Computed values

With PBE0-D3(BJ)/SMD//B3LYP-D4, we obtain for the Ge–N bond-breaking step in wet etching of surface-oxidized germanium nitride by aqueous H2O2 (GeF3-NH2 cluster, no O–O scission) (3 extra explicit H2O, [etchant] = 1 M, associative pathway) (remark: this method missed its lab check) a Gibbs free energy of the fourth intermediate (adduct) relative to the separated reactants at 25 °C of -61.4 kJ/mol, a ΔG_TS5 vs. separate reactants (Ge-N breaking, H transfer, 25 °C) of 19.2 kJ/mol and a Gibbs free energy change from the separated reactants to the product complex at 25 °C of -60.7 kJ/mol.
With PBE0-D3(BJ)/SMD//B3LYP-D4, we obtain for the aqueous oxidation of the Si-Si bond of SiF3-SiF3 (a cluster model of silicon) by peracetic acid (3 further explicit waters, etchant at 1 mol/L, multistep oxidation) (remark: this method missed its lab check) a Gibbs energy of the fourth intermediate relative to the separated reactants (with the bond whole, 25 °C) of -12.0 kJ/mol, a Gibbs energy of the fifth transition state relative to the separated reactants (2 Si-O bonds form, Si-Si breaks and O-O breaks, 25 °C) of -10.0 kJ/mol and a Gibbs free energy change from the separated reactants to the product complex at 25 °C of -567.1 kJ/mol.